Task: estimate the G0W0@r²SCAN (with r²SCAN's spin-orbit coupling added) result for wurtzite zinc oxide.
Answer: calculated G₀W₀+SOC gap difference E$_{g}$(direct) − E$_{g}$(fundamental) 0.00 eV

Q: What does G0W0@r²SCAN (with r²SCAN's spin-orbit coupling added) give for RhAgS$_{2}$ in R3m?
A: The calculated G₀W₀+SOC gap difference E$_{g}$(direct) − E$_{g}$(fundamental) is 0.14 eV.